Calculated properties

Task: estimate the LC-ωPBE-D3(BJ)/SMD//B3LYP-D4 result for the aqueous cleavage of the Si-O bond of Si(C(CH3)3)(OH)2-OSiH3 (a cluster model of a low-k film or a silane's monolayer) by HF (3 further explicit waters, etchant at 1 mol/L, associative path) (remark: this method missed its lab check).
Answer: Gibbs energy of the reactant complex relative to the separated reactants (25 °C) 20.5 kJ/mol, Gibbs energy of the first transition state relative to the separated reactants (Si-F forms and H transfer, 25 °C) 82.4 kJ/mol, Gibbs energy of the first intermediate relative to the separated reactants (adduct, 25 °C) 74.2 kJ/mol, Gibbs energy of the second intermediate relative to the separated reactants (adduct, 25 °C) 63.1 kJ/mol and Gibbs energy of the product complex relative to the separated reactants (25 °C) 13.8 kJ/mol

Q: What does LC-ωPBE-D3(BJ)/SMD//B3LYP-D4 give for the aqueous cleavage of the Si-H bond of Si(SiH3)3-H (a cluster model of silicon) by HF2⁻ (2 further explicit waters, etchant at 1 mol/L, associative path) (remark: this method missed its lab check)?
A: The Gibbs energy of the reactant complex relative to the separated reactants (25 °C) is 32.8 kJ/mol, the Gibbs energy of the first transition state relative to the separated reactants (Si-F forms, 25 °C) is 78.9 kJ/mol, the Gibbs energy of the intermediate relative to the separated reactants (adduct, 25 °C) is 74.5 kJ/mol and the Gibbs energy of the product complex relative to the separated reactants (25 °C) is -23.6 kJ/mol.